Computed values

formula	symmetry	functional	remark	result	experiment
KScIn₂Br₆	R3	HSE06 hybrid DFT	-	elastic constant C33 11.41 GPa; elastic constant C44 5.49 GPa; Poisson's ratio (Hill average) 0.378; longitudinal speed of sound in a polycrystal 2.134 km/s; transverse speed of sound in a polycrystal 0.944 km/s; elastic Debye temperature 94.92 K	-
BaYLiAg	I4/mmm	HSE06 hybrid DFT	-	longitudinal speed of sound in a polycrystal 3.034 km/s; transverse speed of sound in a polycrystal 1.679 km/s; elastic Debye temperature 178.5 K	-
Te2O2I7Br	P1	r2SCAN+rVV10	without LO-TO splitting	top optical phonon 834 cm-1	-
Th₃Te₃H₃IBr₂	Cm	SevenNet-0+D3(BJ) (machine-learned potential)	-	shear modulus (Hill average) 14.16 GPa; Young's modulus (Hill average) 34.99 GPa; Poisson's ratio (Hill average) 0.235	-
BaNbSbO₆	Cm	mBEEF	-	energy of formation -2.57 eV/atom	-
PdCuAsO	P4/nmm	HSE06 hybrid DFT	-	density of states within about 0.2 eV of the Fermi level 0.537 states/eV per atom	-
zirconium(IV) sulfide	Pca2₁	DFT (PBEsol)	-	energy of formation -1.55 eV/atom	ZrS2 (P-3m1): formation enthalpy = -135.3 kcal/mol (298 K)
Fe2NiZnN	P4/mmm	HSE06 hybrid DFT	-	calculated band gap 0.00 eV	-